When AlH2(hfac) adsorbed on Al/Cu-terminated θ-CuAl2(101) (hfac: hexafluoroacetylacetonate) is calculated with detailed balance with unit sticking on r2SCAN+rVV10//rev-vdW-DF2 (remark: the same calculation in rev-vdW-DF2 missed its lab check on binding energies), the common logarithm of the desorption rate coefficient k_des in s⁻¹ at 200 °C is -5.8, the common logarithm of the desorption rate coefficient k_des in s⁻¹ at 300 °C is -1.5 and the common logarithm of the desorption rate coefficient k_des in s⁻¹ at 400 °C is 1.6.